We ran DD-PBE0 on HSE06 geometries on a V$_{Si}$-F$_{i}$ pair in diamond cubic Si (Fd$\bar{3}$m) (charge 0, spin 1/2, about Cs symmetry, nucleus: Si with 4 Si at 2.36 Å, 5.85 Å from the atom with the most spin, mean of 2 alike) and found that its spin density integrated over the atom's Voronoi cell is 0.018 electrons.
When the dissociation of BHOCH(CH$_2$N(CH$_3$)$_2$)(CH$_3$)* into BOCH(CH$_2$N(CH$_3$)$_2$)(CH$_3$)* and H* on Cu(111) is calculated with harmonic transition-state theory on r²SCAN+rVV10//rev-vdW-DF2 (remark: the same calculation in rev-vdW-DF2 missed its lab check on barriers), the 200 °C forward rate constant, log10(k/s⁻¹) is 10.0, the 300 °C forward rate constant, log10(k/s⁻¹) is 10.6, the 400 °C forward rate constant, log10(k/s⁻¹) is 11.0 and the log10 of the reverse rate constant in s⁻¹ at 300 °C, per site at unit coverages is 9.9.
We ran r²SCAN+rVV10 on the reaction O-[C3H9Si]* + MoO2Cl2 → O-MoO2Cl* + [C3H9Si]Cl at a full inhibitor layer of (diethylamino)trimethylsilane (bound by SiMe3(NEt2) + H* → SiC3H9* + C4H11N; 2.8 per nm²), less one molecule per cell, on a-SiO$_2$ slab with 4.1 surface OH per nm² (lateral cell area: 1.45 nm²) (remark: not checked against measurements; one patch of a glass that a learned potential made; the slab has a lower form) and found that its E$_{TS}$ relative to the separated reactants is 0.92 eV, its activation barrier from the adsorbed state is 1.48 eV, its reaction energy from the separated reactants to the adsorbed products is -0.43 eV and its ΔE$_{rxn}$ (separated reactants → separated products) is 0.21 eV.
When orthorhombic AlPt$_2$ (Pnma) (at the r2SCAN equilibrium geometry, lattice constants ordered b < a < c) is calculated with hybrid DFT (HSE06), the ballistic conductance per unit area across the (111) plane is 0.461 ×10¹⁵ S/m².
When dissociative electron attachment to gas-phase AsHF$_2$ yielding F⁻ and AsHF is calculated with PBE0-D3(BJ)//ωB97X-D3(BJ) (remark: not checked against measurements), the thermodynamic threshold (T = 0 K) is 1.27 eV.
When the point defect Mg$_{Sc}$ in cubic Sc$_2$O$_3$ (Ia$\bar{3}$) (ground-state configuration in each charge state) is calculated with DFT (r2SCAN) (remark: not checked against measurements), the lowest principal elastic dipole moment at charge -1 and E$_F$ = E$_v$ (positive sign: defect expands the lattice) is -1.5 eV, the intermediate principal component of the defect elastic dipole in charge state -1, Fermi energy at the valence-band maximum, positive for a defect that expands the host is -1.5 eV and the P$_1$ in the -1 charge state for E$_F$ = E$_v$ (elastic dipole principal values ordered P$_1$ ≥ P$_2$ ≥ P$_3$, positive for dilatation of the crystal) is -0.6 eV.
When a Mo atom (bonded to 6 F, and to Ni of the surface) of intact adsorbed MoF6 on bare NiAl(110) (coverage 1.08 per nm²) is calculated with PBEsol ΔSCF on r²SCAN+rVV10 geometries (remark: not checked against measurements; partly dissociated, with a bond stretched by over 18%; about the mean of a spin-split line; less sure for a transition metal in a compound), the shift in Mo 3d5/2 core ionisation energy (binding energy plus adsorbate-free surface work function) relative to molybdenum attached to 6 F in MoF$_6$ gas is -8.16 eV.
We ran RPBE//rev-vdW-DF2 on the reaction Ti(N(CH3)2)4* → Ti(N(CH3)2)3* + N(CH3)2* on Si-terminated C54-TiSi2(111) precovered with 8.8 Si per nm² (simulation cell of 1.82 nm² in the surface plane) (remark: this method puts whole depositions too far uphill; the surface itself rearranges; the search may have missed a lower arrangement of the layer) and found that its reaction energy relative to isolated adsorbed species, without coadsorbate interactions is -0.07 eV.
When W(CO)$_6$/Mo(110), clean surface (0.89 intact molecules per nm²) is calculated with vdW-DF2 (remark: partly dissociated, with a bond stretched by over 18%), the shortest bond length between an W atom of the adsorbate and an Mo atom of the surface is 2.80 angstrom.
When beta-Pd$_3$Mg (Pm$\bar{3}$m) is calculated with DFT (r2SCAN) (remark: not checked against measurements), the closed hole pocket share of the Fermi surface area is 44 % and the closed electron pocket share of the Fermi surface area is 56 %.
We ran DFT (r2SCAN) on a N$_{O}$-V$_{In}$ pair in monoclinic ZnGaInO$_4$ (P2/m) (cation-ordered structure, lowest-energy configuration for each charge state) (remark: the supercell may bias an open shell's anisotropy; not checked against measurements) and found that its biaxial strain coefficient of the formation energy ((001) plane, tensile strain positive) in charge state +1, Fermi energy at the valence-band maximum is 116 meV/% and its dE_f/dε (uniaxial stress ∥ [100], tensile ε > 0, q = +1, E$_F$ = E$_{VBM}$) is -31 meV/%.
We ran r²SCAN on r²SCAN+rVV10 geometries on a surface Ru atom (bonded to 9 Ru, and to O of the adsorbate; level with the adsorbate-free surface's top heavy atom; one of 2 alike) beside intact adsorbed HCHO on bare Ru(0001) slab (coverage = 0.99/nm2) and found that its ground-state QTAIM charge of Ru is 0.16 e and its net Bader charge of the core-ionized ruthenium atom, core-hole charge included is -0.13 e.
We ran HSE06-D3(BJ)//r²SCAN+rVV10 on the reaction Hf(acnac)2* + Hacnac(g) → Hf(acnac)3* + H* (on O) (acnac = 4-iminopent-2-en-2-olate) at a top Hf atom (originally bonded to 6 O) on bare monoclinic HfO2(-111) (1.31 nm² cell) (remark: not checked against measurements; a state may be metastable; crowded by its periodic images; the last uptake includes an O atom's return to its site) and found that its ligand-uptake reaction energy is -0.55 eV.
We ran transition-state theory on optB88-vdW//r²SCAN+rVV10 on the reaction O-[C3H9Si]* + MoO2Cl2 → O-MoOCl2(O[C3H9Si])* at a full inhibitor layer of (dimethylamino)trimethylsilane (bound by SiMe3(NMe2) + H* → SiC3H9* + C2H7N; 2.7 per nm²), less one molecule per cell, on amorphous MoO$_3$, OH coverage 4.1 nm⁻² (native MoOx model) (in-plane cell area 1.46 nm², pressure of the gas 10 Pa) (remark: not checked against measurements; from a constrained structure, not a true saddle; one patch of a glass that a learned potential made; the product can fall back, so it assumes a further step that takes 1 s; with estimated vibrations) and found that its log10(net TOF / s⁻¹) at 250 °C, without competing reactions is -14.5, its log10(net TOF / s⁻¹) at 400 °C, without competing reactions is -13.2 and its log10(net TOF / s⁻¹) at 550 °C, without competing reactions is -13.4.
When 3-hexyne adsorbed on hydroxylated monoclinic ZrO2(-111), with 4.5 bridging OH per nm² (coverage 0.75 per nm², intact) is calculated with r²SCAN+rVV10, the surface distortion energy is 0.03 eV, the adsorbate preparation energy is 0.02 eV, the adsorbate-surface interaction energy relative to the deformed fragments is -0.86 eV and the nonlocal correlation contribution to the adsorption energy (dispersion) is -0.46 eV.
When the gas-phase reaction SiMe(OMe)3 + H2O → Si(OH)(OMe)3 + CH4 is calculated with r²SCAN-D4//PBE0-D3(BJ) (remark: not checked against measurements; the barrier from the reactants' complex may be much higher), the one-step activation enthalpy at 298 K relative to the separated reactants is 146.7 kJ mol⁻¹.